- Ru2Rh in Cmcm, (100) in-plane biaxial strain of -3%: PET-OMAD-S (machine-learned potential) cell volume per atom 13 Å^3/atom